Simulation summary

compound & symmetry & case & theory & remark & result \\
\hline
monoclinic Fe₂Co₃PtNi₆ & Pm & -2% biaxial strain in the (010) plane & PBEsol & - & density of states within about 0.4 eV of the Fermi level 1.078 states/eV per atom; spin polarisation near the Fermi level -48.70 %; largest spin moment on one atom 2.711 μB; mean in-plane stress, positive in tension -6.064 GPa \\
trigonal Hf₅ZrN₆ & P3̄m1 & - & PBEsol & - & density of states within about 0.4 eV of the Fermi level 0.311 states/eV per atom \\
trigonal MoC & P3m1 & +3% biaxial strain in the (0001) plane & PBE & doubtful: the average over energy may be far from the value at the Fermi level itself, and can even change the other way & density of states within about 0.4 eV of the Fermi level 0.445 states/eV per atom \\
trigonal WVSe₃Te & P3m1 & - & r2SCAN & - & density of states within about 0.4 eV of the Fermi level 0.196 states/eV per atom; spin polarisation near the Fermi level -6.15 %; largest spin moment on one atom 1.117 μB \\
Ta2W2Ge3Si5 & Pm & - & LDA & - & density of states within about 0.4 eV of the Fermi level 0.241 states/eV per atom \\
Au2In2SnSb & Pmm2 & - & r2SCAN & - & density of states within about 0.4 eV of the Fermi level 0.360 states/eV per atom \\
Ga2NAs & Cm & - & r2SCAN & - & density of states within about 0.4 eV of the Fermi level 0.054 states/eV per atom \\
trigonal PbSi₇C₄Ge₄ & P3m1 & - & PBEsol & - & density of states within about 0.4 eV of the Fermi level 0.257 states/eV per atom \\